First-principles data

LiTaO₂ (space group P6₃/mmc, #194) (at T = 300 K) was studied in r2SCAN, where its median mean free path Λ of thermal energy carriers equals 41 nm, its median heat-carrier speed equals 3.6 km s⁻¹ and its median relaxation time τ of the heat carriers equals 12 ps.